SiH2Cl on the Si-terminated (10-12) surface of NbSi2 precovered with 6.5 Br/nm², slab cell with a surface area of 1.53 nm² by rev-vdW-DF2 (remark: the surface itself rearranges) -> d(Si_ads–Nb_surf), shortest 2.69 Å, nearest-neighbor distance from adsorbate Si to surface Si 2.80 Å, d(H_ads–Nb_surf), shortest 1.87 Å, longest silicon-hydrogen bond length in the adsorbate 1.69 Å, Si-Cl bond length of the adsorbed species 2.12 Å